Computed values

MgZn2O3 (#44), -2% uniaxial strain parallel to [010] by rigid-ion Morse (force field) → total energy per atom referenced to zero strain 1.460 meV/atom, uniaxial stress (+ tensile, − compressive) -2.060 GPa
GaTa (#65), uniaxial [010] strain of +3%, laterally clamped by MACE-MPA-0 (machine-learned potential) → total energy per atom referenced to zero strain 9.763 meV/atom, uniaxial stress (+ tensile, − compressive) 5.982 GPa
Li2HfWO6 (#146), +1.2% uniaxial strain parallel to [0001] by SevenNet-0 (machine-learned potential) → total energy per atom referenced to zero strain 0.813 meV/atom, uniaxial stress (+ tensile, − compressive) 1.965 GPa
InAlN2 (P3m1), -2% biaxial strain in the (10-10) plane by PET-MAD-S 1.6 (machine-learned potential) → total energy per atom referenced to zero strain 10.87 meV/atom, direction-averaged in-plane stress σip (positive for tension) -6.899 GPa
MgCd2O3 (P-3m1), +1% biaxial strain in the (0001) plane by GGA-PBE → total energy per atom referenced to zero strain 1.575 meV/atom, direction-averaged in-plane stress σip (positive for tension) 2.190 GPa
Zn3S2Se (#156), (0001)-plane biaxial strain: +2%, cell clamped out of plane by PET-OMat-S (machine-learned potential) → total energy per atom referenced to zero strain 7.858 meV/atom, direction-averaged in-plane stress σip (positive for tension) 2.824 GPa
MgZn3O4 (Amm2), +0.75% uniaxial strain along [001] by DFT-LDA → total energy per atom referenced to zero strain 0.236 meV/atom, uniaxial stress (+ tensile, − compressive) 0.830 GPa
ordered AlSe0.5S0.5 (#31), uniaxial [001] strain of +1%, laterally clamped by GGA-PBE → total energy per atom referenced to zero strain 0.491 meV/atom, uniaxial stress (+ tensile, − compressive) 0.681 GPa